Computed values

We ran r2SCAN+rVV10 on the (100) surface of monoclinic GaAlO3 (C2/m) and found that its ionisation energy is 7.4 eV.
When the (10-10) surface of NaSnN (P63mc) is calculated with r2SCAN+rVV10, the ionisation energy is 3.1 eV.
We ran r2SCAN+rVV10 on monoclinic HRbSSi (001) (P21/m, monoclinic) and found that its ionisation energy is 3.7 eV.
We ran r2SCAN+rVV10 on rhombohedral CaCl6Mg2 (0001) (R-3, rhombohedral) and found that its ionisation energy is 8.4 eV.
When rhombohedral O6PbSnZn2 (0001) (R-3, rhombohedral) is calculated with r2SCAN+rVV10, the ionisation energy is 7.1 eV.
We ran r2SCAN on the (001) surface of HfNF (P21/m) and found that its ionisation energy is 5.8 eV.
When the (001) surface of alpha-YSF (P4/nmm) is calculated with r2SCAN, the ionisation energy is 7.0 eV.
We ran r2SCAN+rVV10 on the (110) surface of CsFe(CN)3 (Fm-3m) (no spin) and found that its ionisation energy is 5.8 eV.
When monoclinic O4Rb2Zn3 (110) (C2/c, monoclinic) is calculated with r2SCAN+rVV10, the ionisation energy is 2.9 eV.
When the (001) surface of BaCaSi (P4/nmm) is calculated with PBE, the ionisation energy is 2.0 eV.
When the (10-14) surface of alpha-LiAlO2 (R-3m) is calculated with r2SCAN, the ionisation energy is 6.2 eV.
We ran r2SCAN on trigonal Hg3Te2 (11-22) (P-3m1, trigonal) and found that its ionisation energy is 5.3 eV.
When SmSI-type hafnium chloronitride (0001) is calculated with rev-vdW-DF2, the ionisation energy is 6.8 eV.
We ran r2SCAN+rVV10 on rhombohedral H2N6Th5 (0001) (R-3m, rhombohedral) and found that its ionisation energy is 4.3 eV.
When delafossite silver indium oxide (01-12) (R-3m, rhombohedral) is calculated with r2SCAN+rVV10, the ionisation energy is 5.5 eV.
We ran r2SCAN on tetragonal Cl2F2KSc (001) (P4/mmm, tetragonal) and found that its ionisation energy is 5.8 eV.
We ran r2SCAN+rVV10 on monoclinic O5Pb2Si (100) (C2/c, monoclinic) and found that its ionisation energy is 6.6 eV.
We ran r2SCAN+rVV10 on trigonal AlHKSb (11-20) (P3m1, trigonal) and found that its ionisation energy is 4.4 eV.
When cubic Mg4N12P6S (100) (I-43m, cubic) is calculated with r2SCAN, the ionisation energy is 5.0 eV.
When rhombohedral O6ReTa (01-12) (R-3, rhombohedral) is calculated with r2SCAN+rVV10, the ionisation energy is 7.8 eV.
When the (20-1) surface of RaBeSe2 (C2/m) is calculated with r2SCAN+rVV10, the ionisation energy is 4.1 eV.
When trigonal BeN2Ti (0001) (P-3m1, trigonal) is calculated with r2SCAN+rVV10, the ionisation energy is 6.3 eV.
When the (0001) surface of CsSb4O6Cl (P6/mmm) is calculated with r2SCAN+rVV10, the ionisation energy is 6.2 eV.
When trigonal Cl6Cu2Hf (0001) (P-3, trigonal) is calculated with rev-vdW-DF2, the ionisation energy is 6.0 eV.
When the (10-10) surface of CsMgCl3 (P63/mmc) is calculated with r2SCAN+rVV10, the ionisation energy is 6.5 eV.
We ran r2SCAN+rVV10 on the (010) face of orthorhombic BN (boron nitride) (Fmm2, orthorhombic) and found that its ionisation energy is 5.9 eV.
We ran r2SCAN on the (11-20) face of hexagonal NaF (sodium fluoride) (P63/mmc, hexagonal) and found that its ionisation energy is 6.9 eV.
When triclinic BaSSe (11-2) (P-1, triclinic) is calculated with r2SCAN+rVV10, the ionisation energy is 5.0 eV.
We ran r2SCAN+rVV10 on tetragonal CdCu2I4 (101) (I-42m, tetragonal) and found that its ionisation energy is 5.4 eV.
We ran r2SCAN+D4 on the (001) surface of CuXeI (P4/nmm) and found that its ionisation energy is 4.9 eV.
When orthorhombic CsO3Pa (110) (Cmmm, orthorhombic) is calculated with r2SCAN+rVV10, the ionisation energy is 4.5 eV.
When tetragonal CuKNa2O2 (100) (I4mm, tetragonal) is calculated with r2SCAN+rVV10, the ionisation energy is 2.9 eV.